First-principles data

DFT-r2SCAN run on monoclinic HfO2 (P21/c), Cd on Hf's site, net spin 1 μB at charge +1 and 0 μB at charge 0 (remark: the same atoms are lower as another defect; the host also self-traps holes; such energies were too low in their lab check) finished: vertical absorption energy for exciting a valence band electron to the defect at charge +1 = 0.97 eV